Computed values

Si hopping along Si⁴⁺-O-Si⁴⁺ in amorphous SiO2, model B (across 46: Si-O-Si 160°) at +12.0% strain by PET-MAD (a learned potential) => energy change in the hop -0.185 eV, migration barrier 1.65 eV
S impurity with 1 titanium and 5 silicon neighbours in a cavity of the amorphous Ti₀.₅₀Si₀.₅₀ overlayer contacting the Si substrate (site 1 of wide sample 4) by a tunnelling model on HSE06+SOC => log10 of the contact resistivity in Ω cm² -9.27
sample 15 of the Si/amorphous Ti₀.₅₀Si₀.₅₀ junction with Si replaced by In at site 4 of the film (neighbour shell of 6 Ti and 2 Si) by PET-MAD (a learned potential, unrelaxed) => segregation energy from the bulk -0.728 eV
Si-site P at the junction of amorphous Ti₀.₅₀Si₀.₅₀ with Si (sample no. 7, layer 1, site no. 3, local environment: 4 Ti, 2 Si) by a tunnelling model on HSE06+SOC => log10 of the contact resistivity in Ω cm² -9.07
Mo Σ3(111) with substitutional O at the compressed GB site by PET-MAD (a learned potential) => segregation energy per defect -2.17 eV, excess volume 0.526 Å
As for Ge in the film (site 5, with 3 Ti, 2 Ge and 1 Si as neighbours) at a contact of amorphous Ti0.33(Si,Ge)0.67 on Si0.5Ge0.5, sample 4 by DFT-r2SCAN => volume added by the dopant -0.636 Å³, energy left once the dopant is taken out 0.00089 eV, volume change left once the dopant is taken out, in size 0.35 Å³
Cu Σ5(210) GB + V_Cu (tight site) by DFT-r2SCAN => segregation energy per defect -1.18 eV, boundary energy 1.00 J/m², excess volume 0.349 Å, specific resistance 0.1424 fΩ m²
O hopping along Si⁰-Si²⁺-O at a Si(001)/SiO2 interface, model B (entry 31: Si-Si 2.34 Å, Si-O-Si 143°) at +2.0% strain with charge -1 by DFT-HSE06 => energy change in the hop 5.07 eV, migration barrier 5.45 eV
sample 11 of the Si/amorphous Ti₀.₅₀Si₀.₅₀ junction with Si replaced by As at site 11 of the film (neighbour shell of 4 Ti and 4 Si) by PET-MAD (a learned potential, unrelaxed) => segregation energy from the bulk 0.411 eV
Σ17(530) grain boundary in W (structure 2) with B at interstitial site 1 and C at interstitial site 2 by r2SCAN (our DFT code, relaxing) => segregation energy per defect -3.68 eV, boundary energy -1.16 J/m², excess volume 0.487 Å, specific resistance 1.335 fΩ m²
C hopping along Si⁴⁺-O-Si⁴⁺ in amorphous SiO2, model A (across 31: Si-O-Si 142°) by PET-MAD (a learned potential) => formation energy relative to the atom in crystalline Si 4.52 eV, energy change in the hop 0.0166 eV
Ge-site S at the junction of amorphous Ti₀.₅₀Ge₀.₅₀ with Ge (sample no. 1, layer 2, site no. 4, local environment: 1 Ti, 4 Ge) by a tunnelling model on r2SCAN (VASP, relaxed) => log10 of the contact resistivity in Ω cm² -9.51